Calculated properties

1. ReSeTe, nanosheet: RPBE mean density of states in a window of roughly ±0.2 eV centred on EF 0.355 states/eV per atom
2. monoclinic Nb3Co3SnGeSi2 [No. 6], uniaxially strained by +2% along [100]: r²SCAN lattice parameter a 6.284 Å, mass per unit volume 7.500 g/cm3, avg. NN distance rNN 2.382 Å
3. trigonal Zn5In3 [No. 156]: PET-OMat-S (machine-learned potential) (remark: doubtful: it relaxed to a cell whose proportions differ from the given one's by over 8%) mean atomic volume 20 A^3/atom
4. CuAu-type NiPt: SevenNet-0 (machine-learned potential) enthalpy of formation -0.1 eV/atom; vs measured: Pt0.5Ni0.5 (alloy, Fm-3m): formation enthalpy -9.264 kJ/mol (298 K, solid solution, from solid Pt and Ni)
5. tetragonal TiTaAl6 [No. 123], ε_biax = +0.5% in the (001) plane: EAM (force field) E_strain 0.138 meV/atom, direction-averaged in-plane stress σip (positive for tension) 0.328 GPa
6. tetragonal AuSn2 [No. 139]: GGA-PBEsol (remark: doubtful: the k-mesh, or the interpolation on it, may be too coarse) mean density of states in a window of roughly ±0.2 eV centred on EF 0.345 states/eV per atom, average Fermi velocity 9.743 10⁵ m/s
7. trigonal Pb2ZnI6 [No. 156]: GGA-PBEsol hole eff. mass (directional harmonic avg.) 0.690 mₑ
8. rhombohedral PdCo [No. 166]: GGA-PBEsol (remark: not the ground state) mean atomic volume 13 A^3/atom
9. zinc-blende ZnS [F-43m], +4.5% shear strain between [110] and [001]: GW (G₀W₀@LDA) calculated lowest direct bandgap 3.239 eV; vs measured: unstrained ZnS (zincblende, F-43m): band gap 3.68 eV (300 K)
10. monoclinic H2CoO2 [No. 8], fixed H2CdO2 cell: GGA-PBEsol largest local spin magnetic moment μ_spin 2.546 μB
11. rhombohedral Ga3AlP2As2 [No. 160]: GFN1-xTB (tight binding) mean atomic volume 23 A^3/atom
12. trigonal ordered In0.25Ga0.75Te [No. 156]: HSEsol (remark: doubtful: the step to a band edge, which was taken from another method's bands, may not hold here) calculated lowest direct bandgap 0.881 eV
13. tetragonal ordered Sc0.5Ga0.5N [No. 123]: GGA-PBEsol incompressibility 207 GPa
14. tetragonal ZnSe [No. 129]: HSE calculated lowest direct bandgap 2.622 eV; vs measured: ZnSe (F-43m): band gap 2.8 eV (0 K)
15. rhombohedral ordered Hf0.8Zr0.2N [No. 166], P = 10 GPa: PW91 mean density of states in a window of roughly ±0.2 eV centred on EF 0.308 states/eV per atom
16. Th2PtAu3 [P-6m2], on the lattice of Th2CoAu3: r2SCAN+rVV10 mean density of states in a window of roughly ±0.2 eV centred on EF 0.703 states/eV per atom
17. rock-salt SnSe [Fm-3m]: GGA-PBE mass per unit volume 5.925 g/cm3, avg. NN distance rNN 3.026 Å, lattice parameter a 6.051 Å, avg. NN distance at the Sn site (6 neighbors) 3.026 Å; vs measured: a = 6.02 Å (halite, 298 K); SnSe (orthorhombic, Pnma): density 6.18 g/cm³
18. Gd2Pt6Al2P [Amm2]: PBE+U lattice parameter a 3.954 Å, b 17.91 Å, unit cell dimension c 5.552 Å
19. rhombohedral Hf2TiMoN4 [No. 160], ε_biax = +1.5% in the (11-20) plane: GGA-PBE mean atomic volume 11 A^3/atom
20. Mg2Zn3O5 [R3m], -3% uniaxial strain along [0001]: PBEsol+D3 hole eff. mass (directional harmonic avg.) 0.820 mₑ, E_strain 5.324 meV/atom, σ_uniaxial (tensile > 0) -4.750 GPa
21. orthorhombic YReRu2Si2 [No. 65], uniaxially strained by -2% along [100]: GGA-PBE calculated energy band gap 0.0 eV
22. tetragonal La2FeAlO6 [No. 123]: rSCAN calculated energy band gap 0.0 eV
23. trigonal Cd5ZnTe6 [No. 156]: PBE0@PBE calculated lowest direct bandgap 2.284 eV
24. NbTaC2 [R-3m]: WC DOS at the Fermi level 0.342 states/eV per atom, average Fermi velocity 8.160 10⁵ m/s